Simulation summary

We ran rev-vdW-DF2 on S1 Se5 Ti3 (P3m1) and found that its calculated band gap is 0.00 eV. In the lab, CuBiS2 (Pnma) at ambient pressure shows a band gap of 1.65 eV (approximate value). When copper bismuth sulfide (CuBiS₂) (Pnma) (at 1.5 GPa) is calculated with HSE06 hybrid DFT, the calculated band gap is 1.31 eV. As measured, Ga0.5In0.5As (alloy) has a band gap of 0.8 eV (polycrystal, 100 K, direct, n = 5e16 to 2.5e18 cm-3, photoconductivity). We ran HSE06 hybrid DFT on InGaAs2 (P3m1) and found that its calculated band gap is 0.37 eV. When Hf1 Pt1 S1 Se3 (P3m1) (at 3 GPa) is calculated with v2-sregTM, the calculated band gap is 0.00 eV. Experimentally, Cu2HgGeS4 (high-temperature orthorhombic, Pmn21) has a band gap of 1.6 eV. We ran HSE06 hybrid DFT on stannite Cu2HgGeS4 (I-42m) and found that its calculated band gap is 1.13 eV. When cobalt rhodium silicide (CoRhSi₄) (I422) is calculated with HSE06 hybrid DFT, the calculated band gap is 0.00 eV. When zirconium carbide (Zr₃C₂) (C2/m) is calculated with HSE06 hybrid DFT, the calculated band gap is 0.00 eV. When Ba2 H2 S1 (P-3m1) is calculated with rSCAN, the calculated band gap is 2.38 eV. We ran HSE06 hybrid DFT on Cd3 Mg1 S1 Se3 (R3m) and found that its calculated band gap is 2.09 eV. When indium aluminum arsenide (In₃Al₂As₅) (I-4m2) (in the In₃Al₂P₅ lattice) is calculated with HSE06 hybrid DFT, the calculated band gap is 1.67 eV. When Nb6Mo4CoRu (I4/mmm) is calculated with vdW-DF-cx, the calculated band gap is 0.00 eV. We ran r2SCAN meta-GGA on As2 In5 N2 P1 (Cm) and found that its calculated band gap is 0.00 eV. When beta-SrCN₂ (R-3m) is calculated with HSE06 hybrid DFT, the calculated band gap is 4.43 eV. When Br1 Cs2 I1 O8 (I-4m2) (+1% equibiaxial strain in (001)) is calculated with HSE06 hybrid DFT, the calculated band gap is 4.64 eV. When full-Heusler VMn₂Si (at 7.5 GPa) is calculated with PBEsol+DMFT, the calculated band gap is 0.00 eV. When intermetallic Ti₅Ir₄Al (P4/mmm) is calculated with LDA (VWN), the calculated band gap is 0.00 eV.